CdHg4Zn3Te8 in R3m
functional: optB86b-vdW
remark: doubtful: it includes the strain energy of another functional's geometry
formation energy per atom: -0.21 eV/atom

Heusler TiRu₂Sn
functional: RPA@r²SCAN
formation energy per atom: -0.66 eV/atom

BaPdPbSi₂ in I4mm, tetragonal
functional: hybrid DFT (HSE06)
formation energy per atom: -0.44 eV/atom

Na₄HF₃ in Pm-3m, cubic
functional: RPA@r²SCAN
formation energy per atom: -2.30 eV/atom

SrMn₂Bi₂ in P-3m1, trigonal
functional: SCAN
remark: not the ground state; doubtful: it includes the strain energy of another functional's geometry
formation energy per atom: -0.33 eV/atom

Pb₂CdTeO₆ in Fm-3m, cubic
functional: DFT (PBEsol)
formation energy per atom: -1.13 eV/atom

La₃Zn₂Ge in Cmmm, orthorhombic
functional: BEEF-vdW
formation energy per atom: -0.50 eV/atom

ordered AgBiSe₀.₅Te₁.₅ in C2/m, monoclinic
functional: DFT (r2SCAN)
formation energy per atom: -0.19 eV/atom